tetragonal (P42/nmc) HfO2 with La on 12.5% of the cation sites, Ge on 6.25% of the cation sites and compensating vacancies on 3.12% of the O sites, stress-free, one quasi-random Hf26La4Ge2O62 cell
functional: r2SCAN+rVV10
remark: this method missed its lab check; the tetragonal cell is distorted, and is tetragonal only on average
mean static permittivity (at fixed strain): 27.0
lowest principal static permittivity (at fixed strain): 22.5
middle principal static permittivity (at fixed strain): 25.1
highest principal static permittivity (at fixed strain): 33.3